First-principles data

r2SCAN meta-GGA gives C at a vacancy trap on the Ni sublattice of NiSi (nickel monosilicide) in Pnma (4 Si and 1 Ni around the carbon atom) a smallest ħω of the three localized C modes in a rigid host lattice of 64 meV, a C vibrational energy ħω (middle of three modes, frozen host lattice) of 82 meV and a vibrational quantum hν of C in a rigid host (stiffest of three modes) of 83 meV.